{"compound": "orthorhombic SrSi2O5", "space_group": "Cmce, No. 64", "system": "free holes", "method": "r2SCAN+SOC", "highest power factor over relaxation time (300 K) [×10¹⁰ W/(m K² s)]": 11, "highest power factor over relaxation time (600 K) [×10¹⁰ W/(m K² s)]": 18, "highest power factor over relaxation time (900 K) [×10¹⁰ W/(m K² s)]": 27}